Computed values

Q: What does HSE06 give for a neutral O interstitial defect (O_i) in Ge (R-3m, rhombohedral) ((111)-oriented, in-plane biaxial strain of +1.6%, supercell size 32 atoms)?
A: The theoretical HOMO-LUMO gap is 0.061 eV.